{"formula": "the aqueous oxidation of the Si-Si bond of Si(SiH3)F2-SiH3 (a cluster model of silicon) by HO2⁻", "case": "4 further explicit waters, etchant at 1 mol/L, multistep oxidation", "xc": "r2SCAN-D4/SMD//B3LYP-D4", "remark": "this method missed its lab check; no saddle was found, so a constrained structure stands in for it; in ωB97M-V/SMD it lies below a neighboring minimum, so is no barrier from that side", "free energy of the Si–O bond-forming transition state TS1 relative to the isolated reactants at 25 °C [kJ/mol]": 19.6}
{"formula": "the aqueous cleavage of the Si-Si bond of SiHF2-SiH3 (a cluster model of silicon) by OH⁻ with N(CH3)4⁺", "case": "3 further explicit waters, etchant at 1 mol/L, its parts already together, associative path", "xc": "LC-ωPBE-D3(BJ)/SMD//B3LYP-D4", "remark": "this method missed its lab check; no saddle was found, so a constrained structure stands in for it", "free energy of the Si–O bond-forming transition state TS1 relative to the isolated reactants at 25 °C [kJ/mol]": 27.8}
{"formula": "the aqueous cleavage of the Ti-O bond of Ti(OH)3-OTi(OH)3 (a cluster model of TiO2) by HF2⁻", "case": "3 further explicit waters, etchant at 1 mol/L, a path on which the metal first binds the new group", "xc": "ωB97M-V/SMD//B3LYP-D4", "remark": "this method missed its lab check; includes the metal's uptake of water; the metal may hold too few waters; forms with a further bridge, which can be much lower, were left out", "free energy of the Ti–F bond-forming transition state TS1 relative to the isolated reactants at 25 °C [kJ/mol]": 5.6, "ΔG‡(TS2) with respect to the separated reactants for Ti–F bond formation at 25 °C [kJ/mol]": -23.3, "G(TS3, Ti-O breaking) − ΣG(isolated reactants) at 25 °C [kJ/mol]": -22.7}
{"formula": "the aqueous oxidation of the Ga-P bond of GaCl2(H2O)-PH2 (a cluster model of GaP) by H2O2", "case": "3 further explicit waters, etchant at 1 mol/L, multistep oxidation", "xc": "ωB97M-V/C-PCM//B3LYP-D4", "remark": "this method missed its lab check; includes the metal's uptake of water; the metal may hold too few waters", "G(TS1) − G(separated reactants) for H transfer at 25 °C [kJ/mol]": 60.0, "relative free energy of intermediate 1 from the separated reactants, bond intact and no new group except water on the metal, 25 °C [kJ/mol]": 9.1, "ΔG(isolated reactants → TS2) at 25 °C (Ga-O formation and 3 H transfers in TS2) [kJ/mol]": 67.1, "Gibbs free energy change at 25 °C from the separated reactants to the second intermediate, with the bond intact and a new non-water ligand on the metal center [kJ/mol]": 6.4}
{"formula": "aqueous oxidation of the Si-C bond in SiF3-CH2SiH3, a cluster model of SiC or SiCO, by H2O2", "case": "stepwise oxidative pathway, 1 M etchant, 3 added explicit waters", "xc": "LC-ωPBE-D3(BJ)/SMD//B3LYP-D4", "remark": "this method missed its lab check; in ωB97M-V/SMD it lies below a neighboring minimum, so is no barrier from that side", "activation free energy ΔG‡ from the isolated reactants to TS1 at 25 °C (H transfer with formation of the Si-O bond) [kJ/mol]": 45.1}
{"formula": "wet-etch step in which HCl in water breaks the V-O bond of the V2O5 cluster model VO(OH)2-OVO(OH)2", "case": "explicit solvation by 3 extra waters, 1 molar etchant in preassociated form, bond from metal to entering group formed first", "xc": "PBE0-D3(BJ)/SMD//B3LYP-D4", "remark": "this method missed its lab check; includes the metal's uptake of water; the metal may hold too few waters; forms with a further bridge, which can be much lower, were left out", "free energy of the V–Cl bond-forming transition state TS1 relative to the isolated reactants at 25 °C [kJ/mol]": 44.6, "ΔG for forming the first intermediate, with the bond unbroken and a new non-water ligand on the metal, from the separate reactants at 25 °C [kJ/mol]": -6.0, "relative free energy of the second transition structure (H transfer) at 25 °C, with the sum of the isolated reactants set to zero [kJ/mol]": 35.1, "Gibbs free energy change at 25 °C from the separated reactants to the second intermediate, with the bond intact and a new non-water ligand on the metal center [kJ/mol]": 31.8, "G(TS3, V-O breaking) − ΣG(isolated reactants) at 25 °C [kJ/mol]": 49.1}
{"formula": "OH⁻-driven scission of the Si–P bond of SiF3–PH2, a cluster model of P-doped silicon, in aqueous solution", "case": "explicit solvation by 3 further H2O, 1 mol dm⁻³ etchant, by an associative mechanism", "xc": "DLPNO-CCSD(T)/CBS//B3LYP-D4 plus ωB97M-V/SMD solvation", "remark": "this method missed its lab check; no saddle was found, so a constrained structure stands in for it", "activation free energy ΔG‡ from the isolated reactants to TS1 at 25 °C (H transfer with formation of the Si-O bond) [kJ/mol]": 38.4}
{"formula": "the aqueous cleavage of the Hf-O bond of Hf(OH)3-OTi(OH)3 (a cluster model of doped or mixed HfO2) by F⁻", "case": "3 further explicit waters, etchant at 1 mol/L, a path on which the metal first binds the new group", "xc": "LC-ωPBE-D3(BJ)/SMD//B3LYP-D4", "remark": "this method missed its lab check; includes the metal's uptake of water; the metal may hold too few waters; forms with a further bridge, which can be much lower, were left out", "free energy of the Hf–F bond-forming transition state TS1 relative to the isolated reactants at 25 °C [kJ/mol]": -3.5, "Gibbs free energy of the intermediate (bond intact, new non-water ligand on the metal) relative to the separated reactants at 25 °C [kJ/mol]": -68.5, "Gibbs energy at 25 °C of the second transition state, where the hafnium–oxygen bond breaks, referenced to infinitely separated reactants [kJ/mol]": -7.1, "G_rel of the product complex (25 °C, reference: infinitely separated reactants) [kJ/mol]": -41.9}